Simulation summary

* rutile titania, scandium incorporated on the titanium sublattice (ScTi): HSE06 (remark: not checked against measurements) maximum stable charge state 1 e, q_min (lowest stable charge state) -1 e
* reduced-density amorphous InGaZnO4 (ρ = 5.24 g cm⁻³), Ga atom (neighbours O at 1.94, 1.95, 2.00 and 2.00 Å; H at 1.69 Å; nearest metal Zn at 2.91 Å; 1.69 Å from the defect) at an O vacancy holding two H (charge +2; as one H on metal and a hydroxyl; the missing O was bonded to 2 Ga and 1 Zn; nearest metals Ga at 1.9 Å, Ga at 1.9 Å, Zn at 2.6 Å, In at 3.6 Å and Ga at 3.8 Å): r2SCAN (remark: such values missed their lab check; a learned potential made the glass) nuclear quadrupole coupling constant C_Q of ⁷¹Ga -9.9 MHz, quadrupolar asymmetry parameter ηQ 0.71
* free-standing (110) slab of polar orthorhombic (Pca21) HfO2 with 8 cation layers, polar axis [001], H2O-covered surfaces (3 H2O/36 Å² each): r2SCAN on r2SCAN+rVV10 geometries (remark: not checked against measurements) total energy referenced to the bulk monoclinic (P21/c) crystal and isolated H2O molecules at T = 0 K -44.8 meV per cation, bulk energy difference ΔE, parent phase minus monoclinic (P21/c) phase 61.7 meV per cation
* gas-phase reaction MoO2Cl2 → MoOCl2 + O: ωB97M-V//PBE0-D3(BJ) (remark: not checked against measurements; unsure, as CCSD(T) disagrees) ΔH_298K of reaction 561.7 kJ mol⁻¹